Calculated properties

r²SCAN+rVV10 predicts that a substitutional barium impurity at the germanium site (Ba(Ge)) in Ge4Se3S [P-1, #2] (ordered alloy, Wyckoff position 2i with 1 S and 2 Se neighbors at an average distance of 2.53 Å) has a distance from the Ba atom to its nearest neighbour, S (charge 0) of 3.11 Å and a displacement of the Ba atom from the lattice site (charge 0) of 0.60 Å.